O-vacancy defect in a-In-Ga-Zn-O of metal composition In:Ga:Zn = 2:1:2 (atomic) (realization no. 1 of the 161-atom cell) was studied in DD-PBE0 + transition-state theory with r2SCAN prefactors (remark: a learned potential made the glass; not checked against measurements; corrected for the glass's own relaxation), where its E_a of defect diffusion in charge state +2, 100–400 °C equals 1.57 eV and its log10 of the diffusion pre-exponential factor D_0 in cm²/s, charge state +2, 100 to 400 °C equals 0.1.

Within G0W0@ωB97X-D3(BJ)//ωB97X-D3(BJ), gaseous ReI (name: rhenium monoiodide) (remark: not checked against measurements; a ground state's spin is unsure) is found to have an E_B of occupied level 1 (numbered from the HOMO, degenerate levels grouped) of 7.6 eV, an E_B of occupied level 2 (numbered from the HOMO, degenerate levels grouped) of 9.2 eV, an E_B of occupied level 3 (numbered from the HOMO, degenerate levels grouped) of 9.6 eV, an E_B of occupied level 4 (numbered from the HOMO, degenerate levels grouped) of 10.8 eV, an E_B of occupied level 5 (numbered from the HOMO, degenerate levels grouped) of 10.8 eV and an E_B of occupied level 6 (numbered from the HOMO, degenerate levels grouped) of 11.4 eV.